Computed values

crystal; space group; case; theory; electron work function [eV]
TiTa₂Nb₂ (110); No. 12; 4.3 Å film; HSE06; 4.0